The point defect Al_i in MgO (minimum-energy geometry along the jump path) was studied in DFT-r2SCAN (remark: not checked against measurements), where its trace of the relaxation volume tensor for q = +3, E_F at the VBM equals 28.0 Å^3 and its relaxation volume in charge state +3 with the Fermi level at the conduction band minimum equals 57.4 Å^3.
The point defect Mn_Hf in monoclinic HfO2 (space group #14) (lowest formation energy configuration for each q) was studied in DFT-HSE06 (remark: not checked against measurements), where its relaxation volume in charge state 0 equals -5.6 Å^3.
Within DFT-r2SCAN, the V_C–V_C pair in C (space group #227) (lowest formation energy configuration for each q) (remark: the spin is unsure) is found to have a relaxation volume in charge state 0 of 0.0 Å^3, a min. slope of formation energy vs. (001) biaxial tensile strain across orientational variants of the defect, charge 0 of -108 meV/%, a largest (most positive or least negative) strain derivative of the formation energy among defect orientations, (001) biaxial tension, q = 0 of 56 meV/%, a strain derivative of the defect formation energy for uniaxial stress along [110] (tensile strain positive), charge state 0, minimum over defect orientations of -109 meV/% and a highest slope of formation energy vs. tensile strain among defect orientations, uniaxial stress along [110], charge 0 of 70 meV/%.
Within DFT-HSE06, the point defect Cd_Si in zinc blende Si0.5Ge0.5 (atomically ordered alloy, global-minimum geometry for each charge state q) (remark: the spin is unsure; not checked against measurements) is found to have a relaxation volume in charge state 0 of 12.0 Å^3, a formation energy sensitivity to equibiaxial tensile strain in the (001) plane for the defect with charge 0, ∂E_form/∂ε of -82 meV/%, a strain derivative of the defect formation energy for uniaxial stress along [110] (tensile strain positive), charge state 0, minimum over defect orientations of -66 meV/% and a highest slope of formation energy vs. tensile strain among defect orientations, uniaxial stress along [110], charge 0 of -13 meV/%.